compound & space group & case & method & remark & average electron effective mass [m0] \\
\hline
MgBi2O4 & C2/m & at 1.5 GPa & LAK & - & 0.65 \\
orthorhombic Ga$_2$Al$_3$PAs$_4$ & Imm2 & - & WC & - & 0.11 \\
monoclinic SnSi$_3$Te$_8$ & C2 & - & DFT (r2SCAN) & - & 0.51 \\
tetragonal Ba$_4$Hf$_3$Se$_{10}$ & I4/mmm & - & DFT (r2SCAN) & - & 0.24 \\
rhombohedral Pb$_2$Zn$_3$STe$_4$ & R3m & - & DFT (r2SCAN) & - & 0.70 \\
hexagonal Na$_3$Ba$_3$As$_2$Bi & P$\bar{6}$2m & - & DFT (r2SCAN) & - & 0.21 \\
stannite CuMn$_2$InSe$_4$ & - & - & DFT-PBEsol & - & 0.26 \\
orthorhombic Ba$_2$HfSnS$_6$ & Pmn2$_1$ & - & DFT-PBEsol & - & 0.31 \\
rhombohedral ZnInAsS & R3m & - & hybrid DFT (HSE06) & - & 0.11 \\
Mg2LaBiO6 & R3 & - & MS0 & - & 0.56 \\
orthorhombic C$_2$N$_2$S & Cmce & - & HSE06+D3 & - & 1.34 \\
triclinic Cs$_2$NaLi$_2$Br$_5$ & P1 & +3% uniaxial strain parallel to [100] & DFT-PBEsol & - & 0.37 \\
rhombohedral CsInBr$_3$ & R$\bar{3}$ & - & DFT (LDA) & - & 0.23 \\
cubic BaCaHf$_2$O$_6$ & Fm$\bar{3}$m & - & DFT (LDA) & - & 0.47 \\
Mg3HgS3Se & Amm2 & on the lattice of Cd3HgS3Se & v2-sregTM & - & 0.20 \\
trigonal Cu$_2$GaAlO$_4$ & P$\bar{3}$m1 & (0001) in-plane biaxial strain of +1.6%, no out-of-plane cell relaxation & optB88-vdW & - & 0.52 \\
trigonal Mg$_3$Cd$_2$HgSe$_6$ & P3m1 & at 4 GPa & TASK & - & 0.22 \\
monoclinic C$_5$H$_4$N$_2$O$_2$ & P2$_1$/m & at 3 GPa & HSE06+D3(BJ) & - & 2.45 \\
GaAlN2 & Cm & - & GLLB-SC & - & 0.26 \\
RbAsS3 & Immm & - & mBEEF & - & 1.41 \\
C2N2O6S2 & C2/c & - & r2SCAN+D3(BJ)-ATM & doubtful & 4.55 \\
triclinic C$_3$H$_6$N$_8$ & P$\bar{1}$ & at 2 GPa & DFT (LDA) & doubtful & 4.23 \\
orthorhombic Zn$_2$Cd$_2$SSe$_2$Te & Amm2 & - & hybrid DFT (HSE06) & - & 0.14 \\
monoclinic CdC$_2$N$_2$S$_2$ & C2/c & - & DFT (r2SCAN) & - & 1.21 \\
cubic Cs$_2$NaGaBr$_6$ & Fm$\bar{3}$m & - & DFT-PBEsol & - & 0.31 \\
trigonal CdMg$_7$S$_5$Se$_3$ & P3m1 & - & DFT-PBEsol & - & 0.25 \\
TiSn3S7Se & R3m & - & LAK & - & 0.60 \\
Cs2Te3 & Cmc21 & +2% uniaxial strain along [100], other dimensions held & AM05 & - & 0.45 \\
tetragonal AuInGeSe$_4$ & I$\bar{4}$ & - & WC & doubtful: the gap is so narrow that the bands may be inverted & 0.04 \\
Sr2AsI & R-3m & - & DFT-PBEsol & - & 0.40 \\
Ag2HgSiSeTe3 & Cm & - & DFT (r2SCAN) & - & 0.11 \\
cubic BeHg$_3$S$_4$ & P$\bar{4}$3m & +1.2% (001) biaxial strain & DFT (r2SCAN) & - & 0.11 \\